{"formula": "HNMe2 on bare IrO2(110)", "case": "coverage 0.83 × 10¹⁴ cm⁻², molecular state", "xc": "rev-vdW-DF2", "remark": "the thin slab distorts", "shortest bond length between an N atom of the adsorbate and an Ir atom of the surface [Å]": 2.12}